Computed values

According to HSE06 on r2SCAN+rVV10 geometries, the P21/c monoclinic phase of HfO2 with Nd dopants at 6.25% of cation sites and charge-neutralizing O vacancies at 1.56% of sites (+2% biaxial strain relative to the polar phase's (111) plane, lowest-energy orientation for this phase, one Hf30Nd2O63 SQS cell) (remark: not checked against measurements; 4f levels left out) has an E_HOMO − E_HOMO(polar Pca2_1 film), anion-aligned of -0.13 eV and a conduction band edge relative to that of the polar Pca21 film, with levels aligned at the anions of -0.03 eV.
According to DD-PBE0 on HSE06 geometries, Y on Zr's site in HfZrO4 [Pc] (polar orthorhombic phase, Hf and Zr in alternate (001) planes, charge +1, spin 1, about C1 symmetry, nucleus: Y with 8 O at 2.14 to 3.04 Å, part of the defect, 2.38 Å from the atom with the most spin) (remark: a lower, rearranged state exists; the isotropic part lacks core polarization) has an isotropic hyperfine constant a of yttrium-89 of 2.19 MHz and an Y-89 axial HFCC b (A∥ = a_iso + 2b) of -0.33 MHz.
At the ωB97M-V/SMD//B3LYP-D4 with no outer waters level, aqueous [Ni(HO2)(H2O2)(O2)(H2O)3] (octahedral, quartet, ligand bound by 2 O and 1 OH, protonated at O ×2 and coordinated O; ligand, in any protonation state: peroxide) (remark: a ligand is largely a radical, so the oxidation state is only formal) shows an integrated spin density on Ni of 1.73.
According to r2SCAN on r2SCAN+rVV10 geometries, reacted WOCl4 (split into Cl2OW (on Rh) and 2 × Cl (on Rh)) on pristine Rh(111) (surface coverage 1.01 nm⁻²) (remark: other products may be lower) has a work function of the adsorbate-covered surface of 5.13 eV.
According to r2SCAN+rVV10, wurtzite GaN with Be on 4.17% of the cation sites and Zr on 4.17% of the cation sites (stress-free, one quasi-random Ga44Be2Zr2N48 cell) has a volume per cation of 22.64 Å3, an axial ratio c/a of 1.623 and a mean wurtzite u value of 0.3774.
At the RPBE + harmonic transition-state theory on rescaled r2SCAN geometries and vibrations level, P diffusing interstitially in titanium trialuminide (TiAl3) [I4/mmm] (via kick-out of Al by P, along the slowest diffusion direction, in the (001) plane) (remark: not checked against measurements; most of the impurity would be trapped at vacancies, so a measured diffusivity would be lower) shows a log₁₀[D(100 °C)/(m² s⁻¹)] of -22.1, a log₁₀[D(400 °C)/(m² s⁻¹)] of -14.9, a log₁₀[D(800 °C)/(m² s⁻¹)] of -11.5, an Arrhenius activation energy E_a of diffusion at 400 °C of 1.21 eV and a log10 of the diffusion pre-exponential factor D_0 (m²/s) at 400 °C of -5.8.
According to PBEsol on HSE06 geometries, the Al-Mo pair (Al_In–Mo_In) in bixbyite indium(III) oxide (charge +1, spin 1, on the In site with 6 O at a mean 2.18 Å and the In site with 6 O at a mean 2.19 Å, about C1 symmetry, nucleus: In with 6 O at 2.13 to 2.28 Å, 3.31 Å from the atom with the most spin) (remark: not a gapped ground state in this method; the isotropic part lacks core polarization) has an isotropic hyperfine coupling constant a_iso for ¹¹⁵In of 127 MHz and a ¹¹⁵In dipolar hyperfine coupling T (A∥ = A_iso + 2T) of 0.94 MHz.
According to rev-vdW-DF2, the reaction of surface-bound SiH4 with one bromine adatom to yield SiH3 and HBr, both adsorbed, on the Si-terminated (210) face of HfSi (b axis shortest, a axis longest) (remark: not checked against measurements) has an energy of reaction with all species adsorbed separately of 1.43 eV.
At the r2SCAN+rVV10 level, one CO molecule in non-crystalline SiOCN with 11 atom % H (represented by Si40O40N18C10H14) (at one cell's bottleneck, in a ring of 8 Si, 2 C, 1 N and 5 O atoms, centred 1.94 Å from the nearest atom of the undisturbed glass, closest contact C to H 2.32 Å) (remark: the glass is a bond-switching model; for the intact gas, which may also react with the glass) shows a distance covered in the barrier-crossing hop of 4.9 angstrom, a max net atomic shift over the hop (glass atoms only) of 0.5 angstrom, a diffusion barrier of that individual hop from its less stable site, with coarser settings of 0.33 eV and an energy barrier for that single jump from its lower-energy side at coarser settings of 1.07 eV.
According to r²SCAN, an unsupported nanowire of diameter 0.87 nm with its axis along [100], made of ruthenium silicide (Ru2Si) [Pnma] (24 atoms/cell, cell formula Ru16Si8) has a N_broken/N_bulk for bonds no longer than 2.94 Å in the ideal cut of 28 % and a ratio of undercoordinated to total atoms N_uc/N_tot for the ideal bulk truncation of 75 %.
At the HSE level, the H interstitial near the amorphous Al2O3/bixbyite In2O3(001) interface (at a depth of 2.3 Å inside bixbyite In2O3 measured from interface 1, with 1 O bond(s) in the +1 charge state and 2 In bond(s) in the -1 charge state) (remark: one site in one model; its depth differs with its charge) shows a net spin magnetic moment in charge state -1 of 0.00 μB, a shortest bond length of the H atom, to In, charge state -1 of 1.854 angstrom and an IAO charge of the H atom, charge state -1 of -0.22 e.
According to PBEsol on HSE06 geometries, Be on Al's site in α-Al2O3 [R-3c] (charge +2, spin 3/2, about C3 symmetry, nucleus: Al with 6 O at 1.85 to 1.97 Å, 3.41 Å from the atom with the most spin, mean of 3 alike) has an e²qQ/h of ²⁷Al of 1.80 MHz and a ∫(ρ↑ − ρ↓) dV over the atom's Voronoi cell of 0.000 electrons.
At the r2SCAN+rVV10//rev-vdW-DF2 level, the dissociation step *CCHCHCHCO → *CHCHCHC + *CO on the (111) facet of Pt (remark: not checked against measurements) shows an energy of reaction with all species adsorbed separately of -0.53 eV.
At the binary-encounter-Bethe (BEB) theory on G0W0 levels//ωB97X-D3(BJ) level, gaseous SiBr(NMe2)2 (name: bromobis(dimethylamido)silicon) (remark: not checked against measurements) shows a Maxwellian electron-impact ionization rate coefficient at T_e = 2 eV of 1e-15 m³/s, a Maxwellian electron-impact ionization rate coefficient at T_e = 3 eV of 6.9e-15 m³/s, a Maxwellian electron-impact ionization rate coefficient at T_e = 5 eV of 3.9e-14 m³/s and a Maxwellian electron-impact ionization rate coefficient at T_e = 10 eV of 1.9e-13 m³/s.
At the GGA-PBEsol level, a Sb adatom on Zn(0001) (remark: the same calculation in r2SCAN+rVV10 missed its lab check on barriers) shows an adatom migration barrier for hopping in the most favourable direction of 0.118 eV.
According to r2SCAN+rVV10, the band of the O-H stretch of weakly hydrogen-bonded OH bonded to Si (mixed with the O-H stretch of OH bonded to Si; one mode per cell) at the reacting site after the step O-H* + SiMe3(NMe2) → O-SiMe3* + HNMe2 on Si(111), with one OH on each top Si atom (1.2 nm² cell) (remark: an idealized termination; the product may have lower forms) has an average length of the stretching bonds of 0.964 angstrom, a Cartesian harmonic force constant k coupling the two atoms along their bond of 48.5 eV/Å², a contribution of the assigned motion to the band of 62 % and a HB length (H...C) of 2.53 angstrom.
According to DD-r2SCAN, the N-H pair (N_C–H_i) in 4H-silicon carbide [P6_3mc] (charge-state-specific ground-state geometry) (remark: not checked against measurements) has a lowest principal value of the force dipole tensor at defect charge q = 0 (positive when it dilates the crystal) of -3.2 eV, a middle principal value of the elastic dipole tensor P_ij at q = 0 (positive = expands the crystal) of 0.2 eV and a highest principal component of the elastic dipole tensor, P_max (charge state 0, positive for expansion of the host) of 2.0 eV.
According to r²SCAN, Sn at the grain boundary of a Σ7 (321)[-111] symmetric tilt bicrystal of bcc Mo (1.08 solutes per nm² of boundary) (remark: this method missed its lab check) has an E_seg at the most stable site (reference: most stable site in bulk Mo, negative = bound) of -0.88 eV.
According to r2SCAN+rVV10, the band of the symmetric N-C stretch of CH3 bonded to N (mixed with the rock of CH3 bonded to N; one mode per cell) at the reacting site after the step SiMe3(NMe2) → SiMe3* + NMe2* on bare GaN(10-10) surface with no adsorbates (A_cell = 1.0 nm²) (remark: the product may have lower forms) has an ω_harm of 970 cm^-1 and a harmonic wavenumber ν̃ of the deuterated analogue (D instead of H) of 825 cm^-1.
According to PW6B95-D3(BJ)//ωB97X-D3(BJ), the gas-phase protolysis Ru(MeCp)2 + N2H4 → Ru(NH2NH)(MeCp) + MeCpH (MeCpH: 1-methylcyclopentadiene) (remark: the same calculation in ωB97M-V missed its lab check on transition metals' reaction enthalpies) has an enthalpy of reaction at 298 K of 235.2 kJ mol⁻¹.
According to HSE06-D3(BJ) on r2SCAN+rVV10 geometries, one H2 molecule on free-standing graphene with a divacancy whose 4 rim atoms each carry one H (remark: r2SCAN+rVV10 missed its lab check on the few such cases measured) has a ΔE_ads in the physisorption well (negative when bound) of -0.075 eV.
At the binary-encounter-Bethe (BEB) theory on G0W0 levels//ωB97X-D3(BJ) level, gaseous Mg(OMe)2 (name: dimethoxomagnesium) (remark: not checked against measurements) shows a Maxwellian electron-impact ionization rate coefficient at T_e = 2 eV of 3.7e-16 m³/s, a Maxwellian electron-impact ionization rate coefficient at T_e = 3 eV of 2.8e-15 m³/s, a Maxwellian electron-impact ionization rate coefficient at T_e = 5 eV of 1.8e-14 m³/s and a Maxwellian electron-impact ionization rate coefficient at T_e = 10 eV of 8.9e-14 m³/s.
At the r2SCAN ΔSCF on r2SCAN+rVV10 geometries level, a Zr atom (in C7H10NZr; bonded to N and 6 C, and to 2 O of the surface) of the adsorbed product of the step O-Zr(C5H5)(NMe2)2* → O-Zr(C5H5)(NMeCH2)* + HNMe2 (earlier: ZrCp(NMe2)3 binds at O-H and loses NMe2 as HNMe2) on surface-hydroxylated m-ZrO2(-111) (4.5 OH_br/nm²) (surface coverage 0.75 nm⁻²) (remark: not checked against measurements; the product may have lower forms; less sure for a transition metal in a compound) shows a Zr 3d5/2 core-level binding-energy shift relative to Zr bonded to 3 N and 5 C in gaseous ZrCp(NMe2)3 of -0.55 eV, an initial-state part of the Zr 3d5/2 shift (relative to Zr bonded to 3 N and 5 C in gaseous ZrCp(NMe2)3) of 0.27 eV and a final-state (screening) part of the Zr 3d5/2 shift (relative to Zr bonded to 3 N and 5 C in gaseous ZrCp(NMe2)3) of -0.82 eV.
At the LAK on r2SCAN geometries level, a Zn atom (bonded to 4 O; 3.49 Å from the defect) at an O vacancy (charge +2; the missing O was bonded to 1 In and 3 Zn; nearest metals Zn at 2.2 Å, Zn at 2.2 Å, In at 2.6 Å, Zn at 2.6 Å and Zn at 3.5 Å) in a-InZnO (In:Zn = 1:3) (remark: such values missed their lab check; a learned potential made the glass; the sign means little, as η is near 1) shows a ⁶⁷Zn quadrupolar coupling constant C_Q of -22.7 MHz.